Calculated properties

Sulfur on a lattice site paired with gold on a lattice site in diamond cubic Si (charge 0, spin 1/2, about Cs symmetry, nucleus: S with 3 Si at 2.31 Å and 1 Au at 2.77 Å, part of the defect, 2.77 Å from the atom with the most spin) was studied in PBEsol on HSE06 geometries, where its ³³S nuclear quadrupole coupling constant equals 19.6 MHz and its N↑ − N↓ in the atom's Voronoi cell equals 0.013 electrons.

An osmium substitutional on gallium in zincblende GaP (overall spin moment 1 μB when the defect charge is 0, 2 μB when it is -1) was studied in DFT-HSE06 (remark: the spin is unsure; from an extrapolated curve; such barriers missed their lab check, and real ones can be far lower), where its classical thermal barrier for electron capture from the 1D configuration-coordinate model, starting charge state 0 equals 0.49 eV.

Within r2SCAN molecular dynamics, the recoil ejection of GaCl from the surface of a-InGaZnO4 with OH (reconstructed), OH → Cl at 5.2 nm⁻² (kick along the outward normal to the group GaCl as a whole with ligands that it shared with its neighbours, which has 3 Ga-O and 1 Cl-In bonds to the surface and whose Ga lies 3.27 Å below the highest atom, 1.16 nm² cell at 0 K, one trajectory after a recoil of 15.49 eV) (remark: a learned potential made the glass) is found to have a kinetic energy of GaCl along the surface normal at t = 10.3 fs of 13.81 eV, a kinetic energy of GaCl along the surface normal at t = 20.8 fs of 10.81 eV, a kinetic energy of GaCl along the surface normal at t = 32.8 fs of 7.83 eV, a kinetic energy of GaCl along the surface normal at t = 46.3 fs of 6.39 eV, a kinetic energy of GaCl along the surface normal at t = 61.3 fs of 5.28 eV and a kinetic energy of GaCl along the surface normal at t = 79.3 fs of 4.18 eV.

The nitrogen interstitial paired with a nitrogen substitutional on carbon in 4H-SiC (C k-site, spin moment 1 μB at q = +1, 0 μB at q = 0, not the ground-state structure at q = 0 but a metastable one) was studied in DFT-r2SCAN (remark: it has rearranged away from the named sites; this method missed its lab check), where its (0/+) defect level above the top of the valence band equals 1.18 eV and its (0/+) defect level below the bottom of the conduction band equals 1.43 eV.

Within rev-vdW-DF2//r2SCAN+rVV10, the etch step *In + *PH2 + HBr(g) → *In-Br + PH3(g) (HBr turning PH2 into PH3; once the site has reacted with 2 HBr) on adsorbate-free InP(110) (1.47 nm² surface cell) (remark: not checked against measurements; a better way to the gas may need less; a lower path may exist; the reference surface relaxed to a lower form) is found to have an overall activation energy with desorption included, taken as the largest climb from any state to a later one of 1.02 eV.

Within DFT-r2SCAN, an O atom (bonded to 3 Ga; 2.66 Å from the defect) at an O vacancy holding two H (charge 0; as two H on metals; the missing O was bonded to 3 Ga; nearest metals Ga at 2.1 Å, Ga at 2.3 Å, Ga at 2.9 Å, Zn at 3.0 Å and Ga at 3.2 Å) in In-Ga-Zn oxide (amorphous, 1:4:1 metal atomic ratio) (remark: such values missed their lab check; a learned potential made the glass; includes a lasting rearrangement of the glass) is found to have an oxygen-17 quadrupolar coupling C_Q of 5.72 MHz and a quadrupolar asymmetry parameter ηQ of 0.42.

Within HSE06 ΔSCF on r2SCAN geometries, Ti on Zn's site in zinc-blende ZnSe (F-43m) (charge +2, atom: Zn with 4 Se at 2.42 to 2.58 Å, 4.1 Å from the defect) (remark: such values missed their lab check, which had only other elements) is found to have a binding-energy shift of the Zn 2p photoemission peak from its position in the defect-free material of 0.76 eV.

An N atom (bonded to 1 N at 1.36 Å and 3 Ti at 2.03 to 2.04 Å; bonded to the added N; in the electrode's outer plane) at N on O's site (0.7 Å outside the electrode's outer plane) in a stack of m-phase ZrO2(010) film between TiN(001) contacts with 5.5 added oxygen atoms per square nanometer was studied in PBEsol ΔSCF on r2SCAN geometries (remark: atoms' shifts narrowly missed their lab check; one small model of the interface; includes a wider rearrangement of the stack; atoms move off their sites), where its defect-induced shift in the N 1s binding energy of the same atom equals 0.93 eV, its initial-state part of the defect-induced N 1s BE shift (same atom, with vs. without the defect) equals 0.62 eV and its final-state contribution to the N 1s core-level shift relative to the same atom without the defect equals 0.31 eV.

the ZrCl3(hmds) + e⁻ → ZrCl3 + hmds⁻ DEA channel in the gas phase (hmds: bis(trimethylsilyl)amido) was studied in PBE0-D3(BJ)//ωB97X-D3(BJ) (remark: not checked against measurements), where its thermodynamic threshold (T = 0 K) equals 2.14 eV.

The reaction Si-O + H2S → Si-SH + H-O of one molecule with one Si-O bond in amorphous SiOCN (hydrogen content 11 at.%, cell composition Si40O40N18C10H14) (before gas exposure, at one 1.63 Å bond chosen for a low TS, where the attacked Si is 4-fold coordinated by O and the leaving O is 2-fold coordinated by Si with a bond angle of 156°) was studied in r2SCAN+rVV10 (remark: the glass is a bond-switching model), where its Bader atomic charge Q of the attacked silicon centre equals 3.26 e and its Bader charge of the leaving oxygen equals -1.63 e.

Within DFT-HSE06, an O vacancy near the interface of Al2SiO5 on GaN(0001) (3.0 Å into the amorphous Al2SiO5 from interface 1, the Ga face, (0001), of GaN against Al2SiO5, at a site bonded to 1 Al + 1 Si) (remark: one site in one model; includes a wider rearrangement of the stack; not converged with the cell's size; a lower structure may be missing; this method missed its lab check) is found to have an effective correlation energy U_eff at charge state +1 of -1.59 eV.

wurtzite CdS (P6₃mc) in which In replaces 6.25% of the Cd atoms, a dopant density of 1.2×10²¹ cm⁻³ (periodic dopant array, charge state q = 0, cell fixed to the undoped r2SCAN+rVV10 lattice, no SOC) was studied in LAK on r2SCAN geometries (remark: the same calculation in HSE06 missed its lab check), where its calculated band-gap change ΔEg for jellium electron doping of the pure host to the same carrier concentration equals -0.003 eV, its absorption-edge blueshift for the pristine host with as many added electrons and a uniform compensating background equals 1.518 eV, its optical effective mass for the same electron doping modelled by a uniform neutralising background instead of dopants equals 0.509 m_e and its unscreened plasma energy ħω_p of the undoped host at the same electron density in jellium equals 1.84 eV.

An O atom (bonded to 3 Ga; 3.64 Å from the defect) (the lower in shift of 2 such) at interstitial H (charge +1; as a hydroxyl; nearest metals Ga at 2.3 Å, Ga at 2.4 Å, Ga at 2.6 Å, Ga at 3.3 Å and Ga at 3.3 Å) in non-crystalline Ga-Zn oxide of metal composition Ga:Zn = 2:1 was studied in DFT-r2SCAN (remark: not checked against measurements; a learned potential made the glass; without the cell's charged background, about 0.2 eV higher per unit of positive charge; with the core hole its sign may differ), where its O 1s binding energy shift without final-state effects, relative to the O average in the defect-free film equals 0.05 eV and its ΔEB(O 1s, initial state) with respect to the same site in the defect-free cell equals -0.06 eV.

A bismuth substitutional on silicon in beta-Si3N4 (P6_3/m, #176) (charge -2, spin 1/2, about Cs symmetry, nucleus: N with 2 Si at 1.66 to 1.67 Å and 1 Bi at 2.39 Å, 2.39 Å from the atom with the most spin, mean of 2 alike) was studied in r2SCAN on HSE06 geometries, where its ¹⁴N nuclear quadrupole coupling constant equals -1.88 MHz and its N↑ − N↓ in the atom's Voronoi cell equals 0.099 electrons.

Within HSE06 ΔSCF on r2SCAN+rVV10 geometries, an N atom (in C10H31N5Ta; bonded to H, 2 C and Ta) of reacted Ta(NMe2)5 (turned into C10H31N5Ta (with H from the slab, on O)) on hydroxylated (001) surface of anatase TiO2 with 4.7 terminal OH groups per nm² (at a coverage of 0.78/nm²) (remark: its lab check passed, but had no case like this; the real surface's full reconstruction is left out; other products may be lower) is found to have a N 1s BE (vs. E_vac of the adsorbate-free surface, one-point calibration to experiment) of 405.00 eV.

F trapped at a vacancy of Si in VSi2 (P6_222, #180) (F with 2 V and 4 Si neighbors, incl. vacancy formation, μ_F from HF with H2 released, μ_Si from pure Si) was studied in RPBE on rescaled r2SCAN geometries (remark: not checked against measurements), where its solution energy without ZPE correction equals 3.58 eV and its dissolution energy with r2SCAN zero-point correction equals 3.53 eV.

A tin substitutional on titanium in Ti3SiC2 (P6_3/mmc, #194) (lowest-energy inequivalent site) was studied in RPBE on r2SCAN geometries (remark: not checked against measurements), where its solution energy of Sn relative to bulk Sn and bulk Ti equals 4.73 eV.

Within PBE0-D3(BJ)//ωB97X-D3(BJ), the formation of Ti(CH2)Cl3 and HCl from Ti(CH3)Cl3 and a free Cl atom via gas-phase abstraction (remark: the same calculation in ωB97M-V missed its lab check on activation energies; the saddle lies below the separated products) is found to have a ΔH‡(298 K) relative to separated reactants on the doublet surface of -22.3 kJ/mol.

NH3 on Ru(10-15) precovered with C7H11 (2,4-dimethylpentadienyl) at 1.2 per nm² (1.69 nm² cell, dmpd: 2,4-dimethylpentadienyl) was studied in optB88-vdW//rev-vdW-DF2 (remark: the same calculation in rev-vdW-DF2 missed its lab check on clean surfaces; the clean surface's cell may differ in width), where its ΔE_ads relative to the clean surface (positive = weaker adsorption) equals 0.13 eV.

Within DFT-r2SCAN, a vanadium substitutional on titanium in Ti2AlN (P6_3/mmc, #194) is found to have a Bader charge on V of 0.93 e, a V magnetic moment of 0 Bohr magnetons, a defect relaxation volume of -3.7 Å^3 and a nearest V–N separation of 2.05 Å.

The removal of one surface atom as CO(g) on diamond(111), with one H on each top C atom, after adsorbing 2.3 O per nm² (0.88 nm² cell) was studied in r2SCAN+rVV10 (remark: not checked against measurements; an upper bound), where its minimum removal energy over the sites sampled, any ligands coming from the surface equals 4.99 eV.

Within r2SCAN+rVV10, a top Al atom (originally bonded to 5 F) carrying 3 I (the surface has 3 F fewer) on α-AlF3(11-20) (1.39 nm² cell) (remark: a state may be metastable) is found to have a Bader atomic charge of Al of 2.40 e, a sum of the Bader charges of the ligands of -2.07 e, an outward displacement of the Al atom of 0.38 Å, a shortest bond length between the Al atom and the surface of 1.75 Å and a remaining back-bond count of the Al atom to the surface of 2.

ZnEt2 adsorbed on bare ZrN(100) (coverage 0.73 per nm², intact) was studied in rev-vdW-DF2 (remark: the same calculation in r2SCAN+rVV10 missed its lab check), where its adsorption energy, defined as E(adsorbate/surface) − E(surface) − E(free adsorbate) equals -1.31 eV.

Within HISS, a Si vacancy near the interface in a HfO2/SiO2/Si(001) stack (SiO2/Si(001) interface 1 at the upper face of the Si, 4.4 Å deep in Si, site with Si coordination number 4) (remark: one site in one model; a nearby site is lower; a lower state of another sort isn't counted; a broken-symmetry spin state; the same calculation in HSE06 missed its lab check) is found to have an effective correlation energy U_eff at charge state 0 of 0.77 eV.

3C-SiC (space group F-43m) doped with 3.0×10²¹ cm⁻³ Be occupying 6.25% of the Si sites (ordered neutral dopants, r2SCAN lattice parameters of the pristine host, site symmetry -43m, spin-orbit coupling neglected) was studied in TASK on r2SCAN geometries (remark: not checked against measurements; another form is close in energy, and other methods may prefer it), where its hole–dopant scattering potential (rms matrix element × cell volume) for states 1.02 Å⁻¹ apart and 0.17 eV from the band edge equals 72 eV Å³.

Sc on Hf's site next to Si on Hf's site in monoclinic HfO2 (P21/c) (charge 0, spin 1/2, about C1 symmetry, nucleus: Si with 5 O at 1.67 to 1.84 Å, part of the defect, 1.73 Å from the atom with the most spin) was studied in DFT-HSE06 (remark: a lower, rearranged state exists; the isotropic part lacks core polarization), where its Si-29 contact hyperfine constant equals 20.8 MHz and its silicon-29 dipolar hyperfine coupling constant (A∥ − A_iso)/2 equals -0.48 MHz.

An O atom (bonded to 2 In and 2 Zn; to 2 In, 1 Ga and 1 Zn without the defect; 2.41 Å from the defect) at interstitial H (charge +1; as a hydroxyl; nearest metals Zn at 2.5 Å, In at 2.6 Å, Zn at 2.7 Å, Ga at 2.9 Å and Zn at 2.9 Å) in In-Ga-Zn oxide (amorphous, 2:1:1 metal atomic ratio) was studied in HSE06 on r2SCAN geometries (remark: such values missed their lab check; a learned potential made the glass; includes a lasting rearrangement of the glass), where its oxygen-17 quadrupolar coupling C_Q equals -0.63 MHz.

Within DFT-r2SCAN, a Ga atom (neighbours O at 1.89, 1.90, 1.96 and 2.02 Å; H at 1.69 Å; nearest metal In at 3.09 Å; 1.69 Å from the defect) at interstitial H (charge -1; as H on metal; nearest metals Ga at 1.7 Å, In at 1.9 Å, Ga at 3.1 Å, Ga at 3.2 Å and In at 3.2 Å) in amorphous In-Ga oxide (In:Ga = 1:2) (remark: not checked against measurements; a learned potential made the glass; usually not the lowest form at this charge; includes a lasting rearrangement of the glass; without the cell's charged background, about 0.2 eV higher per unit of positive charge; with the core hole its sign may differ) is found to have a Ga 1s binding energy shift without final-state effects, relative to the Ga average in the defect-free film of 0.34 eV and a ΔEB(Ga 1s, initial state) with respect to the same site in the defect-free cell of 0.03 eV.

A Zn atom (bonded to 2 O of the surface) of the adsorbed product of the step O-H* + O-Zn(OH)* → (O)2Zn* + H2O (earlier: ZnMe2 binds at O-H and loses Me as CH4, then H2O replaces the grafted group's Me with OH, releasing CH4) on a-SiO2 (4.1 OH/nm²) (at a coverage of 0.69/nm²) was studied in r2SCAN ΔSCF on r2SCAN+rVV10 geometries (remark: not checked against measurements; one small patch, and a learned potential made the glass; the surface is metastable, as it has a lower form; the product may have lower forms), where its core-level Zn 2p3/2 binding-energy shift (relative to Zn bonded to 2 C in gaseous ZnMe2) equals 0.35 eV, its initial-state part of the Zn 2p3/2 shift (relative to Zn bonded to 2 C in gaseous ZnMe2) equals 0.58 eV and its final-state (screening) part of the Zn 2p3/2 shift (relative to Zn bonded to 2 C in gaseous ZnMe2) equals -0.23 eV.

A Hf atom (bonded to 7 O at 2.04 to 2.48 Å; 4.6 Å from the defect's centre; 1.2 Å into the monoclinic HfO2 from the interface) at interstitial H (charge +1; 0.6 Å into the amorphous SiO2 from the interface) in a stack of monoclinic-phase (001) HfO2 on top of a-SiO2 was studied in DFT-HSE06 (remark: one small model of the interface), where its IAO-derived net atomic charge q(Hf) in the ground state equals 1.58 e.

dissociation of adsorbed SiCl4 into adsorbed SiCl3 and adsorbed Cl on Ni-terminated δ-Ni2Si(100), axes ordered b < a < c, at a SiCl precoverage of 3.8 nm⁻² (surface cell area 1.05 nm²) was studied in r2SCAN+rVV10//rev-vdW-DF2 (remark: not checked against measurements), where its energy of reaction with all species adsorbed separately equals -1.22 eV.

the decomposition of surface-bound HCOOH to surface-bound HCOO and H on Rh(111) with 9.9 coadsorbed F atoms per nm² (surface cell area 1.01 nm²) was studied in harmonic transition-state theory on optB88-vdW//rev-vdW-DF2 (remark: the same calculation in rev-vdW-DF2 missed its lab check on clean surfaces' barriers; the barrier may be too high, as the path starts above the reactants' lowest state), where its log10 of the rate constant of the forward reaction in s⁻¹ at 200 °C equals -2.6, its log10 of the rate constant of the forward reaction in s⁻¹ at 300 °C equals 0.1, its log10 of the rate constant of the forward reaction in s⁻¹ at 400 °C equals 2.0 and its log10 of the reverse rate coefficient in s⁻¹ per surface site at 300 °C, for unit coverages of the reacting species equals 4.4.